DFT results

| Compound | Symmetry | System | Method | Remark | Result |
|---|---|---|---|---|---|
| vacancy of W in free-standing monolayer WSSe (Janus 2H) | - | - | rev-vdW-DF2 | such values missed their lab check | (+1/0) donor level above the valence band -0.12 eV; (+1/0) donor level below the conduction band 1.87 eV; CTL (+1/0) w.r.t. vacuum -5.76 eV; (0/-1) acceptor level above the valence band 1.02 eV; (0/-1) acceptor level below the conduction band 0.72 eV; CTL (0/-1) w.r.t. vacuum -4.62 eV |
| beta-trisilicon tetranitride | - | Pt in an interstitial position, charge 0, atom: Si with 4 N at 1.74 to 1.77 Å, 2.7 Å from the defect | r2SCAN ΔSCF | such values missed their lab check; the frozen core may make Si's shifts 10 to 20% too large | Si 2p XPS chemical shift relative to the defect-free host 0.04 eV; initial-state term of ΔE_B(Si 2p) (defective minus perfect crystal) 0.18 eV; final-state relaxation contribution to the Si 2p BE shift from the perfect-lattice value -0.14 eV |
| gas-phase reaction GaCl(OiPr)2 → GaCl(OiPr) + OiPr | - | - | ωB97M(2)//PBE0-D3(BJ) | not checked against measurements | bond dissociation enthalpy at 298 K 378.9 kJ/mol |
| amorphous In-Ga-Zn-O (In:Ga:Zn = 1:2:1) | - | O atom (bonded to 3 In and 1 Ga; 3.17 Å from the defect) at interstitial H (charge -1; as H on metal; nearest metals Zn at 1.7 Å, In at 2.0 Å, In at 2.6 Å, Zn at 3.0 Å and Ga at 3.1 Å) | HSE06 on r2SCAN geometries | such values missed their lab check; a learned potential made the glass; usually not the lowest form at this charge | ¹⁷O quadrupole coupling constant (C_Q) 2.06 MHz |
| a-Al2O3 (7.2 OH/nm²) | - | tricarbonyl(trimethylenemethane)ruthenium adsorbed on a full inhibitor layer of bis(dimethylamino)dimethylsilane (bound by SiMe2(NMe2)2 + H* → SiC4H12N* + C2H7N; 1.8 per nm²), surface cell area 1.11 nm², p = 10 Pa | transition-state theory on HSE06-D3(BJ)//r2SCAN+rVV10 | not checked against measurements; one patch of a glass that a learned potential made; the slab has a lower form; with estimated vibrations | log10 θ_eq of the intact molecule at 250 °C, neglecting reactions -9.0 |
| amorphous HfO2 with 6.7 OH per nm² | - | C atom (bonded to 3 H and C; one of 3 alike) of intact adsorbed AlEt3, coverage 0.84 per nm² | HSE06 ΔSCF on r2SCAN+rVV10 geometries | its lab check passed, but had no case like this; one small patch, and a learned potential made the glass | C 1s binding energy (referenced to the vacuum level of the adsorbate-free surface, calibrated to one measured line) 288.73 eV |
| a-SiO2 (4.1 OH/nm²) | - | reaction Ru(tmm)(CO)3 → Ru(tmm)(CO)2* + CO (Ru(tmm)(CO)3 = tricarbonyl(trimethylenemethane)ruthenium) at a full inhibitor layer of trimethoxy(propyl)silane (bound by Si(nPr)(OMe)3 + H* → SiC5H13O2* + CH4O; 2.8 per nm²), less one molecule per cell,, 1.45 nm² of surface per supercell | optB88-vdW//r2SCAN+rVV10 | not checked against measurements; one patch of a glass that a learned potential made; the separated products may be too high; the slab has a lower form | reaction energy from the separated reactants to the separated products 0.48 eV |
| Heusler Cu2HfAl | Fm-3m, No. 225 | - | LAK | not checked against measurements | S_F, summed over both spins 25.7 Å⁻²; mean Fermi velocity v_F 8.39 ×10⁵ m/s; electronic density of states at the Fermi energy, N(E_F) 0.277 states/(eV atom) |
| β-ZrF4(100) slab | - | top Zr atom (originally bonded to 6 F) carrying 3 acac (the surface has 3 F fewer), periodic surface cell, 1.54 nm² in area | r2SCAN+rVV10 | a state may be metastable; crowded by its periodic images | atomic charge of Zr from Bader analysis 2.90 e; Σq_Bader over the ligands -1.76 e; outward shift of the Zr atom 0.12 Å; shortest bond distance from the Zr atom to the surface 2.11 Å; remaining surface coordination of the Zr atom, ligands excluded 5 |
| Ir(CH2CHCH2)2* dissociation to Ir(CH2CHCH2)(CH2CHCH)* + H* on the IrAl(110) surface exposing both Al and Ir | - | - | harmonic transition-state theory on r2SCAN+rVV10//rev-vdW-DF2 | the same calculation in rev-vdW-DF2 missed its lab check on barriers | log₁₀(k_−1/s⁻¹), reverse step, per site with θ = 1 for each reacting adsorbate, T = 300 °C 3.1 |
| scission of surface-bound CH3C into surface-bound CH3 and a carbon adatom on the Si termination of CoSi2(111) | - | - | RPBE//rev-vdW-DF2 | the surface itself rearranges | forward barrier E_a,fwd, referenced to the adsorbed reactant 2.27 eV |
| Al-for-Si substitution at the β-Si3N4(0001)/Si-terminated CoSi2(111) CSL interface | - | interfacial solute density of one atom per 0.49 nm², 4:1 surface cells in coincidence at 0°, Si3N4 side strained by -1.2% and -1.2% | PBEsol | the same calculation in r2SCAN missed its lab check; an idealized interface, with no sites tried inside the Si3N4; the fracture surfaces are metastable; includes a transfer of charge that parted faces wouldn't have | solute-induced change in the work of separation per solute atom in the Rice-Wang model, solute on the Si3N4 side after fracture (negative = embrittling) 1.58 eV |
| Rh | Fm-3m | free-standing 1.14 nm thick (100) film, 6 atomic layers, with 6.9 O atoms/nm² adsorbed in an ordered layer on the top face, 300 K, current along [011], by projection on atomic spheres | r2SCAN | - | G_layer/G_total (ballistic, layer 6 from the top) 17.5 % |
| polar orthorhombic (Pca21) ZrO2 with Mg on 3.12% of the cation sites and compensating vacancies on 1.56% of the O sites | - | (111) thin film, in-plane biaxial strain +3%, one Zr31MgO63 quasirandom supercell, homogeneous ferroelectric switching along the polar/spacer layer-exchange path | PBEsol | the same calculation in r2SCAN+rVV10 missed its lab check; the polar phase is strongly distorted; real films switch at far lower fields | intrinsic E_c from the steepest slope of the path (forward) 8.0 MV/cm; backward intrinsic coercive field (maximum-slope estimate from the switching path) 4.3 MV/cm |
| reaction SiOI(g) → SiO(g) + I(g) | - | - | B2GP-PLYP-D3(BJ)//ωB97X-D3(BJ) | not checked against measurements | bond dissociation energy at 0 K 0.57 eV |
| single Cs adatom on suspended graphene containing a triple vacancy | - | at its landing site | r2SCAN+rVV10 | this method missed its lab check | d_⊥ from the sheet mid-plane 2.52 Å |
| hydroxylated monoclinic ZrO2(-111) with 4.5 bridging OH nm⁻² | - | tricarbonyl(trimethylenemethane)ruthenium adsorbed on a full inhibitor layer of butanal (bound by butanal + H* → C4H9O*; 3.0 per nm²), less one molecule per cell,, 1.33 nm² of surface per supercell | optB88-vdW//r2SCAN+rVV10 | not checked against measurements | E_ads of the molecule (negative = bound) -1.12 eV |
| InGaZnO4 quenched into the amorphous state at 3 K ps⁻¹ | - | O atom (bonded to 1 In, 2 Ga and 1 Zn at 1.90 to 2.34 Å), quenched sample no. 7, free of defects | r2SCAN with semicore states | such values missed their lab check; a learned potential made the glass | ¹⁷O quadrupole coupling constant (C_Q) -0.81 MHz |
| clean (110) surface of molybdenum | - | reaction MoO2Cl2 → MoO2Cl2* (between the inhibitors) at a full inhibitor layer of pivalic acid (bound by tBuCOOH → C5H9O* + O* + ½ H2; 2.6 per nm²), surface cell area 1.54 nm², p = 10 Pa | transition-state theory on optB88-vdW//r2SCAN+rVV10 | not checked against measurements; from a constrained structure, not a true saddle; the inhibitors move aside, over an unknown barrier; the top may be a constrained point on the way into the layer; with estimated vibrations | log10 of net reaction events per site per second at 250 °C, disregarding competing reactions -0.6; log10 of net reaction events per site per second at 400 °C, disregarding competing reactions -0.7; log10 of net reaction events per site per second at 550 °C, disregarding competing reactions -2.4 |
| substitutional nitrogen impurity (N_O) in amorphous In-Ga-Zn-O of composition In:Ga:Zn = 2:2:1 | - | on a host O site, original nearest neighbours Ga (1.86 Å), Ga (1.92 Å) and In (2.17 Å) | HISS | a learned potential made the glass; not checked against measurements, and a related check on crystals missed; one site in one model | (+1/-1) transition level below the conduction band 1.54 eV; (+1/-1) transition level above the valence band 1.90 eV |
| gaseous FeOBr2 | - | name: dibromooxoiron | ωB97M-V without VV10//ωB97X-D3(BJ) | not checked against measurements | isotropic static electronic polarizability 12.6 Å3 |
| phenol adsorbed on bare TiN(100) | - | molecular adsorption, coverage 0.86 nm⁻² | vdW-DF2 | the same calculation in r2SCAN+rVV10 missed its lab check | energy of adsorption, negative when adsorption is favorable -0.78 eV |
| N diffusion into the Al/Sc-terminated Al3Sc(111) surface | - | 4 N adatoms per cell (4.6 per nm²), the least tightly bound one going from its lowest-energy absorbed state up to 2.15 Å deep to the lowest-energy one 2.15–4.3 Å deep, the rest staying on the surface | RPBE on rescaled rev-vdW-DF2 geometries | not checked against measurements | overall activation energy (no ZPE) 1.40 eV |
| W5 cluster on Pt(111) | - | - | r2SCAN+rVV10 | this method missed its lab check; reactions weren't searched for, so a lower one may exist | energy of the configuration with broken surface bonds relative to the lowest-energy intact one -2.57 eV |